Task: estimate the SevenNet-l3i5 (machine-learned potential) result for AlMoWNi [F-43m] (remark: without LO-TO splitting).
Answer: highest phonon wavenumber at q = 0 (without LO–TO splitting) 252 cm⁻¹

Q: What does PBEsol give for L21 SnNi2Ti (remark: without LO-TO splitting)?
A: The highest phonon wavenumber at q = 0 (without LO–TO splitting) is 217 cm⁻¹.

Task: estimate the MEAM (force field) result for B2 CuPd [Pm-3m] (under biaxial strain of +1.2% in the (001) plane) (remark: without LO-TO splitting).
Answer: highest phonon wavenumber at q = 0 (without LO–TO splitting) 177 cm⁻¹

Q: What does PBEsol give for MgMoN2 [P63/mmc] (-1% biaxial strain in the (0001) plane) (remark: without LO-TO splitting)?
A: The highest phonon wavenumber at q = 0 (without LO–TO splitting) is 794 cm⁻¹.

Task: estimate the PET-OMAD-S (machine-learned potential) result for hcp osmium (remark: without LO-TO splitting).
Answer: highest phonon wavenumber at q = 0 (without LO–TO splitting) 225 cm⁻¹

Task: estimate the PBEsol result for AlBP2 [P-4m2] (remark: without LO-TO splitting).
Answer: highest phonon wavenumber at q = 0 (without LO–TO splitting) 666 cm⁻¹

Q: What does PET-OMAD-S (machine-learned potential) give for GaBaSiH [P3m1] (remark: without LO-TO splitting)?
A: The highest phonon wavenumber at q = 0 (without LO–TO splitting) is 1115 cm⁻¹.

Task: estimate the PBEsol result for rock salt zirconium mononitride (under biaxial strain of -3% in the (001) plane) (remark: without LO-TO splitting).
Answer: highest phonon wavenumber at q = 0 (without LO–TO splitting) 588 cm⁻¹